DFT results

Task: estimate the DD-RSH-CAM result for Ca vacancy in Ca4LaO(BO3)3 (Cm) (site 4b at 0.13 0.32 0.34).
Answer: (2-/-) charge transition level above the VBM 2.80 eV and (2-/-) charge transition level below the CBM 5.25 eV

Q: What does HSE06 hybrid DFT give for C on O's site next to Ti on Ga's site in beta-Ga2O3 (C2/m) (remark: the host may rearrange around C_O–Ti_Ga(+5); C_O–Ti_Ga(+5) may not be converged)?
A: The (3+/5+) charge transition level above the VBM is 1.75 eV and the (3+/5+) charge transition level below the CBM is 2.44 eV.

Q: What does r2SCAN meta-GGA give for a neutral sulfur vacancy defect (VS) in hexagonal La2O2S (P-3m1, no. 164) (S-rich)?
A: The E_form is 5.30 eV.

Task: estimate the r2SCAN meta-GGA result for IrO9V3 (C2/c, no. 15).
Answer: energy above the ground-state hull 4 meV per atom, atomization energy per atom 5.76 eV atom⁻¹, mass density 4.07 g/cm3 and E_form (SOC) -2.169 eV atom⁻¹

Task: estimate the r2SCAN with HSE06 band edges result for an interstitial hydrogen atom (H_i) in Cu6S8Se4Sn3Zn3 (Cm, no. 8) (in the growth that favours it most).
Answer: defect formation energy at the valence band maximum (q = +1) 0.98 eV, defect formation energy at the valence band maximum (q = 0) 1.89 eV and defect formation energy at the valence band maximum (q = -1) 2.81 eV

Task: estimate the r2SCAN+rVV10 with HSE06 band edges result for a selenium vacancy defect (VSe) in ordered MgTe0.8Se0.2 (P3m1, no. 156) (site 1b at 1/3 2/3 0.02, in the growth that favours it most).
Answer: defect formation energy E^f for a mid-gap Fermi level 1.10 eV

Q: What does r2SCAN meta-GGA give for a neutral cobalt vacancy defect (VCo) in AlCo3Mn2 (Cmmm, no. 65) (site 2c at 0.5 0 0.5, Co-rich)?
A: The E_form is 1.76 eV.

Task: estimate the r2SCAN meta-GGA result for B6CLi(120) (Amm2, no. 38) (outermost layer LiB, subsurface 2 B).
Answer: E_vac − EF 4.55 eV